First-principles data

| Crystal | Symmetry | Functional | Remark | Magnetic moment [Bohr magnetons per atom] |
|---|---|---|---|---|
| BiK$_2$S$_2$ | #14 | r²SCAN+rVV10 | - | 0.00 |
| Al$_2$Ga$_3$Ru$_5$Fe$_5$Ta$_5$ | #129 | r²SCAN | the magnetic order is undecided | 0.03 |
| Ta$_3$S$_2$ | #39 | r²SCAN+rVV10 | - | 0.00 |
| strontium disulfide | #205 | r²SCAN+rVV10 | - | 0.00 |
| Si2H2S3 | Pnma | HSE06+D3 | - | 0.00 |
| MoWSe$_3$S | #164 | HSE06+D3 | - | 0.00 |
| Rh$_3$InTe$_2$S$_3$ | #19 | r²SCAN+rVV10 | - | 0.00 |
| BeCs$_2$SiTe$_4$ | #5 | r²SCAN+rVV10 | - | 0.00 |
| Al$_4$Pd$_2$Li | #166 | r²SCAN | - | 0.00 |
| SnGe$_9$ | #119 | r²SCAN+rVV10 | - | 0.00 |
| Al$_3$NaAs$_2$Te$_2$ | #115 | r²SCAN+rVV10 | - | 0.00 |
| BeZnSe$_2$ | #115 | r²SCAN+rVV10 | - | 0.00 |
| Sn$_3$PbO$_8$ | #71 | r²SCAN | - | 0.00 |
| Ba$_5$Sb$_2$O$_2$ | #38 | r²SCAN | - | 0.00 |
| BiAlS3 | Ama2 | r²SCAN+rVV10 | - | 0.00 |
| Ta$_4$VO$_{25}$As$_5$ | #85 | r²SCAN+D4 | - | 0.00 |
| Na3Cu3As2S6 | I-43m | HSE | - | 0.00 |
| FeMg$_{12}$Li$_3$O$_{16}$ | #229 | r²SCAN+U | the magnetic order is undecided | 0.09 |
| GaAuZr$_2$ | #38 | r²SCAN | - | 0.00 |
| HgCdO2 | R-3m | HSE | - | 0.00 |
| TiAs2O7 | C2 | HSE | - | 0.00 |
| tribarium tungstate | #225 | r²SCANh | - | 0.00 |
| CuLa$_4$Sb$_4$ | #215 | r²SCAN | - | 0.00 |
| ZnPt17S36 | P2/m | HSE06+D3 | - | 0.01 |
| Ti2WB7 | R-3m | r²SCAN | - | 0.00 |
| Mg$_5$Ge$_2$Te$_2$ | #64 | r²SCAN | - | 0.00 |
| Nb$_3$HfS$_6$ | #182 | r²SCAN | - | 0.09 |
| SnTi$_8$O | #20 | r²SCAN | - | 0.00 |
| Ni$_3$Th$_3$Sb$_4$ | #160 | r²SCAN | - | 0.00 |
| Mn2InN | P4/nmm | r²SCAN | - | 0.00 |
| hafnium(IV) sulfide | #164 | r²SCAN | - | 0.00 |
| CuInZrSe2S | Pnma | r²SCAN+rVV10 | - | 0.00 |